Computed values

With DFT (PBEsol), we obtain for the (001) surface plane of Cu5Au6 (space group Immm) (d_slab = 11.8 Å) a surface energy per unit area of 1.37 J m⁻². With TM, we obtain for the (100) surface plane of SrRbSb (space group P4/nmm) (d_slab = 8.4 Å) a surface energy per unit area of 0.46 J m⁻². Calculations on the (001) surface plane of wolframite-type zinc molybdate (d_slab = 4.9 Å) with hybrid DFT (HSE06) yield a surface energy per unit area of 0.30 J m⁻². Calculations on the (110) surface plane of AgPd3Hf2 (space group P4mm) (d_slab = 7.3 Å) with DFT (r2SCAN) yield a surface energy per unit area of 1.62 J m⁻². With DFT (r2SCAN), we obtain for the (10-10) surface plane of Al3NbTi2 (space group P-3m1) (d_slab = 7.8 Å) a surface energy per unit area of 2.03 J m⁻². With SOGGA, we obtain for the (010) surface plane of Ge2Si5C (space group Cm) (d_slab = 9.2 Å) (remark: doubtful: it includes the strain energy of another functional's geometry) a surface energy per unit area of 0.99 J m⁻². With HSEsol, we obtain for the (10-10) surface plane of Zn6TaTi2 (space group P6/mmm) (d_slab = 6.3 Å) (remark: doubtful: it includes the strain energy of another functional's geometry) a surface energy per unit area of 1.89 J m⁻². With PET-OMat-S (machine-learned potential), we obtain for the (110) surface of TaV2Ru (space group F-43m) (8.6 Å film) a surface energy per unit area of 2.48 J m⁻². With DFT (r2SCAN), we obtain for the (11-20) surface plane of Al3InN2As2 (space group P3m1) (d_slab = 3.6 Å) (remark: doubtful: it includes the strain energy of another functional's geometry) a surface energy per unit area of 0.41 J m⁻². With HISS, we obtain for the (100) surface plane of Pt2Mg5Ba (space group Immm) (d_slab = 10.8 Å) (remark: doubtful: it includes the strain energy of another functional's geometry) a surface energy per unit area of 0.82 J m⁻². With DFT (PBEsol), we obtain for the (001) surface plane of NbScB3 (space group Cmcm) (d_slab = 6.2 Å) a surface energy per unit area of 3.53 J m⁻². Calculations on the (001) surface plane of CoZrSi (space group Pnma) (d_slab = 17.6 Å) with DFT (r2SCAN) yield a surface energy per unit area of 2.68 J m⁻². Calculations on the (0001) surface plane of Ru3Cr (space group P6_3/mmc) (d_slab = 6.3 Å) with DFT (PBEsol) yield a surface energy per unit area of 2.86 J m⁻². Calculations on the (110) surface plane of Al3Ni2Ru3Ti2 (space group C2/m) (d_slab = 8.0 Å) with MACE-MPA-0 (machine-learned potential) yield a surface energy per unit area of 2.21 J m⁻². With DFT (r2SCAN), we obtain for the (11-20) surface plane of BiLi2CsBr6 (space group R-3) (d_slab = 3.5 Å) a surface energy per unit area of 0.21 J m⁻². Calculations on the (110) surface plane of antifluorite dimagnesium carbide (d_slab = 7.7 Å) with DFT (PBEsol) yield a surface energy per unit area of 1.42 J m⁻².